{"formula": "Sc3Cu2In4", "sg": "C2/m", "xc": "DFT (r2SCAN)", "magnetisation [T]": 0.085, "spin polarisation at Fermi level [%]": 4}
{"formula": "Ca3Ag4Zn2", "sg": "C2/m, no. 12", "xc": "DFT (r2SCAN)", "unscreened plasma energy of free electrons [eV]": 4.83, "least unscreened plasma energy over polarisations [eV]": 3.87, "lowest plasmon [eV]": 9.10, "plasmonic quality −ε1/ε2 at 633 nm": 1.0, "sunlight absorbed by an opaque piece [%]": 25, "daylight through a 10 nm film [%]": 35}
{"formula": "In8GaBi2", "sg": "C2/m, no. 12", "xc": "DFT (r2SCAN)", "absorption of a small sphere in water (400 to 700 nm) [μm²/μm³]": 7.4, "absorption of a small sphere in water (700 to 1350 nm) [μm²/μm³]": 1.8}
{"formula": "MgPt2Si2", "sg": "C2/m, no. 12", "xc": "DFT (r2SCAN)", "interband ε2 (3 eV)": 13, "interband ε2 (5 eV)": 8.5}
{"formula": "stenonite (Sr2Al(CO3)F5)", "xc": "hybrid DFT (HSE06)", "calculated least direct gap [eV]": 7.57, "calculated band gap with spin-orbit coupling [eV]": 7.57}
{"formula": "LaCuSnTeSe2", "sg": "Cmcm, no. 63", "xc": "r2SCAN with spin–orbit coupling", "valence spin splitting [meV]": 0.00, "valence spin splitting coefficient α [eV Å]": 0.00, "conduction spin splitting [meV]": 0.00, "conduction spin splitting coefficient α [eV Å]": 0.00}
{"formula": "Ta2Te2Se", "sg": "C2/m", "xc": "r2SCAN+rVV10", "elastic constant (C11) [GPa]": 46.5, "elastic constant (C12) [GPa]": 14.2, "elastic constant (C13) [GPa]": 10.8, "elastic constant (C22) [GPa]": 161, "elastic constant (C23) [GPa]": 28.7, "elastic constant (C33) [GPa]": 194}
{"formula": "RaCo2N2", "sg": "I4/mcm, no. 140", "xc": "DFT (r2SCAN)", "electrons per atom (filled shells, Co 3d)": 7.6, "band centre from the Fermi level (filled shells, Co 3d) [eV]": -2.30, "electrons per atom (filled shells, N 2p)": 4.3, "band centre from the Fermi level (filled shells, N 2p) [eV]": -5.11}
{"formula": "CrRh4Ir", "sg": "Cmmm, no. 65", "case": "Mössbauer hyperfine parameters of 193Ir", "xc": "DFT (r2SCAN)", "isomer shift against Ir metal (Ir) [mm/s]": 1.08}
{"formula": "Hf6PdBi2", "sg": "P-62m, no. 189", "xc": "DFT (r2SCAN)", "remark": "metallic, and in good metals electrons carry most of the heat", "bulk over shear modulus": 2.00, "longitudinal sound speed [km/s]": 3.91, "transverse sound speed [km/s]": 2.14, "mean sound speed [km/s]": 2.39, "Debye temperature [K]": 254, "minimum lattice thermal conductivity [W/(m K)]": 0.58}
{"formula": "CeZn5", "sg": "P6/mmm, no. 191", "xc": "DFT (r2SCAN)", "interband ε2 (3 eV)": 16, "interband ε2 (5 eV)": 7.6}
{"formula": "RuRh5Pd2", "sg": "I4/mmm", "xc": "DFT (r2SCAN)", "shear modulus [GPa]": 130, "Young's modulus [GPa]": 333, "Poisson ratio": 0.28, "density [g/cm³]": 12.3, "hydrostatic bulk modulus [GPa]": 255, "universal anisotropy index": 0.28}